crystal  symmetry  method  hole conductivity effective mass (directional harmonic mean) [m₀]  highest phonon frequency at q = 0 for the cell used in the calculation [cm-1]
Ca4Cl3FAt4  I-42m  r2SCAN+D3(BJ)-ATM  1.816  292.4